DFT results

Within r2SCAN meta-GGA, CsRe(H3PO4)(HPO4)2 in P-1 is found to have a 1D u_rms(Cs) at 0 K of 0.055 Å, a 1D u_rms(Re) at 0 K of 0.031 Å, a 1D u_rms(H) at 0 K of 0.132 Å, a 1D u_rms(P) at 0 K of 0.047 Å and a 1D u_rms(O) at 0 K of 0.067 Å.

Within r2SCAN meta-GGA, sodium titanium oxide (Na2Ti3O7) in P21/m is found to have a 1D u_rms(Na) at 0 K of 0.077 Å, a 1D u_rms(Ti) at 0 K of 0.039 Å and a 1D u_rms(O) at 0 K of 0.058 Å.

Within r2SCAN+U, nickel chromium oxide (Ni3Cr2O8) in C2221 is found to have a 1D u_rms(Ni) at 0 K of 0.040 Å, a 1D u_rms(Cr) at 0 K of 0.036 Å and a 1D u_rms(O) at 0 K of 0.055 Å.

barium indium phosphide (Ba3In2P4) in C2/c was studied in r2SCAN+rVV10, where its 1D u_rms(Ba) at 0 K equals 0.043 Å, its 1D u_rms(In) at 0 K equals 0.040 Å and its 1D u_rms(P) at 0 K equals 0.054 Å.

Within r2SCAN meta-GGA, β′-Mg9Si5 is found to have a 1D u_rms(Mg) at 0 K of 0.062 Å and a 1D u_rms(Si) at 0 K of 0.055 Å.

Within r2SCAN meta-GGA, MgCu2-type SrAl2 in Fd-3m is found to have a 1D u_rms(Sr) at 0 K of 0.042 Å and a 1D u_rms(Al) at 0 K of 0.059 Å.

Within r2SCAN+U, zirconium vanadium oxide (ZrVO4) in C2/m is found to have a 1D u_rms(Zr) at 0 K of 0.033 Å, a 1D u_rms(V) at 0 K of 0.038 Å and a 1D u_rms(O) at 0 K of 0.059 Å.

Within r2SCAN meta-GGA, CaCu(AsO4)(OH) in P212121 is found to have a 1D u_rms(Ca) at 0 K of 0.049 Å, a 1D u_rms(Cu) at 0 K of 0.042 Å, a 1D u_rms(H) at 0 K of 0.123 Å, a 1D u_rms(As) at 0 K of 0.035 Å and a 1D u_rms(O) at 0 K of 0.059 Å.

lithium calcium chromium fluoride (LiCaCrF6) in P-31c was studied in r2SCAN+U, where its 1D u_rms(Li) at 0 K equals 0.087 Å, its 1D u_rms(Ca) at 0 K equals 0.048 Å, its 1D u_rms(Cr) at 0 K equals 0.040 Å and its 1D u_rms(F) at 0 K equals 0.064 Å.

La3MgBi5 intermetallic in P63/mcm was studied in r2SCAN+rVV10, where its 1D u_rms(La) at 0 K equals 0.040 Å, its 1D u_rms(Mg) at 0 K equals 0.067 Å and its 1D u_rms(Bi) at 0 K equals 0.037 Å.

Within r2SCAN meta-GGA, BeB2C2 in Pmmn is found to have a 1D u_rms(Be) at 0 K of 0.064 Å, a 1D u_rms(B) at 0 K of 0.050 Å and a 1D u_rms(C) at 0 K of 0.049 Å.

BaDy2CuO5 in Pnma was studied in r2SCAN meta-GGA, where its 1D u_rms(Ba) at 0 K equals 0.037 Å, its 1D u_rms(Dy) at 0 K equals 0.029 Å, its 1D u_rms(Cu) at 0 K equals 0.038 Å and its 1D u_rms(O) at 0 K equals 0.057 Å.

Dy2HfS5 in Pnma was studied in r2SCAN meta-GGA, where its 1D u_rms(Dy) at 0 K equals 0.034 Å, its 1D u_rms(Hf) at 0 K equals 0.031 Å and its 1D u_rms(S) at 0 K equals 0.048 Å.

Within r2SCAN meta-GGA, GaAl7O12 in R-3 is found to have a 1D u_rms(Ga) at 0 K of 0.034 Å, a 1D u_rms(Al) at 0 K of 0.041 Å and a 1D u_rms(O) at 0 K of 0.047 Å.

triplite (Mn2(PO4)F) was studied in r2SCAN+U, where its 1D u_rms(Mn) at 0 K equals 0.046 Å, its 1D u_rms(P) at 0 K equals 0.040 Å, its 1D u_rms(O) at 0 K equals 0.059 Å and its 1D u_rms(F) at 0 K equals 0.070 Å.

Sr2PrSbO6 in P21/c was studied in r2SCAN meta-GGA, where its 1D u_rms(Sr) at 0 K equals 0.042 Å, its 1D u_rms(Pr) at 0 K equals 0.032 Å, its 1D u_rms(Sb) at 0 K equals 0.028 Å and its 1D u_rms(O) at 0 K equals 0.060 Å.

hafnium titanium platinum antimonide (Hf2TiPt4Sb4) in I-42m was studied in r2SCAN meta-GGA, where its 1D u_rms(Hf) at 0 K equals 0.028 Å, its 1D u_rms(Ti) at 0 K equals 0.040 Å, its 1D u_rms(Pt) at 0 K equals 0.029 Å and its 1D u_rms(Sb) at 0 K equals 0.033 Å.

Within r2SCAN+U, manganese iron fluoride (MnFeF5) in C2/c is found to have a 1D u_rms(Mn) at 0 K of 0.048 Å, a 1D u_rms(Fe) at 0 K of 0.041 Å and a 1D u_rms(F) at 0 K of 0.072 Å.

Within r2SCAN meta-GGA, CaNb3O6 in Immm is found to have a 1D u_rms(Ca) at 0 K of 0.048 Å, a 1D u_rms(Nb) at 0 K of 0.031 Å and a 1D u_rms(O) at 0 K of 0.054 Å.

Within r2SCAN meta-GGA, SrPbGeO4 in P212121 is found to have a 1D u_rms(Sr) at 0 K of 0.040 Å, a 1D u_rms(Pb) at 0 K of 0.036 Å, a 1D u_rms(Ge) at 0 K of 0.036 Å and a 1D u_rms(O) at 0 K of 0.063 Å.

KFe2Se3 in Cmcm was studied in r2SCAN meta-GGA, where its 1D u_rms(K) at 0 K equals 0.082 Å, its 1D u_rms(Fe) at 0 K equals 0.048 Å and its 1D u_rms(Se) at 0 K equals 0.051 Å.

dysprosium gallium oxide (Dy3GaO6) in Cmc21 was studied in r2SCAN meta-GGA, where its 1D u_rms(Dy) at 0 K equals 0.030 Å, its 1D u_rms(Ga) at 0 K equals 0.036 Å and its 1D u_rms(O) at 0 K equals 0.054 Å.

Within r2SCAN meta-GGA, magnesium zinc oxide (Mg2ZnO3) in Cmc21 is found to have a 1D u_rms(Mg) at 0 K of 0.050 Å, a 1D u_rms(Zn) at 0 K of 0.042 Å and a 1D u_rms(O) at 0 K of 0.054 Å.

Within r2SCAN+rVV10, Ba2HOBr in P3m1 is found to have a 1D u_rms(Ba) at 0 K of 0.039 Å, a 1D u_rms(O) at 0 K of 0.067 Å, a 1D u_rms(H) at 0 K of 0.146 Å and a 1D u_rms(Br) at 0 K of 0.051 Å.